Ca$_{2}$Pd$_{9}$As$_{3}$ (space group C2/c, No. 15) | r²SCAN | plasma frequency 2.70 eV | rms Fermi velocity 3.10 ×10⁵ m/s | resistivity times mean free path 22.6 ×10⁻¹⁶ Ω m² | lowest plasma frequency 2.30 eV | highest plasma frequency 3.13 eV | resistivity times mean free path along best axis 17.3 ×10⁻¹⁶ Ω m²